[PET-MAD-S 1.6 (machine-learned potential)] SrIn5 (P6/mmm): cell volume per atom = 27.3 Å3/atom
[HISS] 6H-BaRuO3, La dopant on a Ba site (LaBa) (site 1 of 2), substituted fraction x = 1/6 (remark: doubtful): near-Fermi-level density of states (DOS, window half-width ≈ 0.4 eV) = 0.173 states/eV per atom
[r2SCAN+D3(BJ)] Sb4S2SeTe3 (Cm), 2D form, 1 ML: cleaving energy = 0.35 J/m2
[MACE-MPA-0 (machine-learned potential)] MnIr3 (I4/mmm), neutral Ir-on-Mn antisite, 32-atom cell, Ir-rich: formation enthalpy = 0.09 eV